Computed values

When the (001) surface of intermetallic Ni8Al (space group I4/mmm, #139) (3.5 Å thick film) is calculated with optPBE-vdW, the density of states within about 0.2 eV of the Fermi level is 1.628 states/eV per atom, the spin polarisation near the Fermi level is -68.78 % and the largest spin moment on one atom is 0.533 μB.
We ran optB88-vdW on the (100) surface of intermetallic SrMg4Ga2 (space group Cmmm, #65) (11.3 Å thick film) and found that its density of states within about 0.2 eV of the Fermi level is 0.528 states/eV per atom.